DFT results

* Sr₃Sn₂ in P4₃2₁2: r²SCAN + spin-orbit coupling spin splitting of the valence band 28 meV, conduction-electron spin splitting 6 meV
* C₁₅H₁₀Cl₂O₂ in P-1: r²SCAN + spin-orbit coupling spin splitting of the valence band 0.00 meV, spin-splitting parameter α of the valence band 0.00 eV Å, conduction-electron spin splitting 0.00 meV, linear spin-splitting coefficient of the conduction band 0.00 eV Å